Simulation summary

WC run on Bi₃ScSe₃Te₃, two-dimensional crystal (remark: doubtful) finished: VBM depth below vacuum = 5.82 eV
PBE run on InSbTe₃, two-dimensional crystal (remark: doubtful) finished: VBM depth below vacuum = 4.79 eV
LDA run on aluminium iodide (AlI₃), two-dimensional crystal finished: VBM depth below vacuum = 6.17 eV
r2SCAN run on GaCl3, sheet, on the lattice of ScCl3 finished: VBM depth below vacuum = 8.52 eV
PBEsol run on SSb₂Te₂, two-dimensional crystal, biaxial in-plane strain ε = +1.5% (remark: doubtful) finished: VBM depth below vacuum = 5.02 eV
PBE+D2 run on indium monosulfide (InS), two-dimensional crystal finished: VBM depth below vacuum = 6.36 eV
HSE06@PBE run on In2Ga2SSe3, sheet, +1.2% biaxial strain in its plane (remark: doubtful) finished: VBM depth below vacuum = 6.49 eV
PBE run on ordered Mg₀.₅Cd₀.₅Cl₂, two-dimensional crystal finished: VBM depth below vacuum = 7.88 eV
r2SCAN run on BN, sheet, +3% biaxial strain in its plane finished: VBM depth below vacuum = 6.15 eV
r2SCAN run on calcium iodide (CaI₂), two-dimensional crystal finished: VBM depth below vacuum = 7.07 eV
r2SCAN run on BrPW, two-dimensional crystal (remark: doubtful) finished: VBM depth below vacuum = 6.30 eV
r2SCAN run on HfI₂Te₂, two-dimensional crystal finished: VBM depth below vacuum = 5.51 eV